Calculated properties

LDA run on α-In2Se3-structured AlInSe2Te monolayer ordered Se-Al-Te-In-Se from its bottom face, geometry optimized from a polar guess, CN 4 metal at the bottom and CN 6 metal at the top (remark: not checked against measurements; rough, as the gap is nearly or fully closed; the polar form is unstable; another form is lower than the polar one) finished: valence band maximum relative to the vacuum above = -5.458 eV, conduction band minimum relative to the vacuum above = -5.458 eV
r²SCAN+rVV10 run on a bilayer of BiTeCl (Cl-Bi-Te from the bottom) on BiTeCl (Te-Bi-Cl from the bottom) in AbC AcB stacking, sites lettered from the bottom, anions in capitals (remark: not checked against measurements) finished: valence band maximum relative to the vacuum above (at 0.24 of the way from Γ to K) = -6.132 eV, share of the valence band maximum on layer 1 from the bottom = 19 %, share of the valence band maximum on layer 2 from the bottom = 81 %, conduction band minimum relative to the vacuum above (at Γ) = -4.098 eV, share of the conduction band minimum on layer 1 from the bottom = 71 %, share of the conduction band minimum on layer 2 from the bottom = 29 %
r²SCAN+rVV10 run on AbC AcB structure of the antiparallel (AP) bilayer with CdCl2 above SnSe2, stacking order: bottom → top, anions: uppercase, in-plane lattices: strained to match (remark: not checked against measurements) finished: valence band maximum relative to the vacuum above (at 0.25 of the way from Γ to M) = -6.276 eV, share of the valence band maximum on layer 1 from the bottom = 100 %, share of the valence band maximum on layer 2 from the bottom = 0.00 %, conduction band minimum relative to the vacuum above (at M) = -5.161 eV, share of the conduction band minimum on layer 1 from the bottom = 99 %, share of the conduction band minimum on layer 2 from the bottom = 1 %
rev-vdW-DF2 run on a bilayer of MoSSe (Se-Mo-S from the bottom) on MoSSe (S-Mo-Se from the bottom) in AbA BcB stacking, under a vertical pressure of 4 GPa, sites lettered from the bottom, anions in capitals (remark: not checked against measurements) finished: valence band maximum relative to the vacuum above = -5.906 eV, conduction band minimum relative to the vacuum above = -4.832 eV
rev-vdW-DF2 with spin-orbit coupling run on MoS2 6-layer with stacking sequence AbA/BcB/CaC/BcB/CaC/BcB, registry given bottom first, anions in caps (remark: not checked against measurements) finished: valence band maximum relative to the vacuum above (at Γ) = -5.476 eV, share of the valence band maximum on layer 1 from the bottom = 2 %, share of the valence band maximum on layer 2 from the bottom = 13 %, share of the valence band maximum on layer 3 from the bottom = 31 %, share of the valence band maximum on layer 4 from the bottom = 30 %, share of the valence band maximum on layer 5 from the bottom = 20 %
rev-vdW-DF2 with spin-orbit coupling run on 6-layer WS2 stacked AbA BcB AbA CaC AbA BcB from bottom to top, registry given bottom first, anions in caps (remark: not checked against measurements) finished: valence band maximum relative to the vacuum above (at Γ) = -5.395 eV, share of the valence band maximum on layer 1 from the bottom = 8 %, share of the valence band maximum on layer 2 from the bottom = 33 %, share of the valence band maximum on layer 3 from the bottom = 31 %, share of the valence band maximum on layer 4 from the bottom = 17 %, share of the valence band maximum on layer 5 from the bottom = 9 %
r²SCAN+rVV10 run on single-layer SnS-type PbSnTe2 with upper Sn/Te and lower Pb/Te atoms, structure relaxed starting from a polar configuration (remark: not checked against measurements) finished: valence band maximum relative to the vacuum above (at 0.83 of the way from Γ to X) = -4.516 eV, conduction band minimum relative to the vacuum above (at 0.83 of the way from Γ to Y) = -3.384 eV
HSE06 on r²SCAN+rVV10 geometries run on 1L-SnS2 on polar 1L-CuBiP2S6, (√3×√3)R30° on (1×1), polar layer strained to fit, with SnS2 on its Cu-bearing face and its dipole pointing toward that face (remark: not checked against measurements) finished: valence band maximum relative to the vacuum above (at 0.47 of the way from Γ to M in the supercell's folded zone) = -6.483 eV, share of the valence band maximum on layer 1 from the bottom = 98 %, share of the valence band maximum on layer 2 from the bottom = 2 %, conduction band minimum relative to the vacuum above (at M in the supercell's folded zone) = -4.930 eV, share of the conduction band minimum on layer 1 from the bottom = 2 %, share of the conduction band minimum on layer 2 from the bottom = 98 %
rev-vdW-DF2 run on parallel heterobilayer of MgBr2 on ZrSe2 with AbC AbC stacking, stacking order: bottom → top, anions: uppercase, in-plane lattices: strained to match (remark: not checked against measurements) finished: valence band maximum relative to the vacuum above = -5.668 eV, conduction band minimum relative to the vacuum above = -5.181 eV
rev-vdW-DF2 run on bilayer of boron phosphide on WSSe (Se-W-S from the bottom) in AbA Bc stacking, stacking order: bottom → top, anions: uppercase, in-plane lattices: strained to match (remark: not checked against measurements) finished: valence band maximum relative to the vacuum above = -5.357 eV, conduction band minimum relative to the vacuum above = -4.491 eV
LDA run on 4L GaSe (AbbA/CaaC/AbbA/BccB), registry given bottom first, anions in caps (remark: not checked against measurements) finished: valence band maximum relative to the vacuum above = -5.356 eV, conduction band minimum relative to the vacuum above = -4.163 eV
r²SCAN+rVV10 run on AbA-BcB-AbA-BcB-CaC-stacked 5L MoSe2, registry given bottom first, anions in caps (remark: not checked against measurements) finished: valence band maximum relative to the vacuum above (at Γ) = -5.290 eV, share of the valence band maximum on layer 1 from the bottom = 4 %, share of the valence band maximum on layer 2 from the bottom = 20 %, share of the valence band maximum on layer 3 from the bottom = 32 %, share of the valence band maximum on layer 4 from the bottom = 33 %, share of the valence band maximum on layer 5 from the bottom = 11 %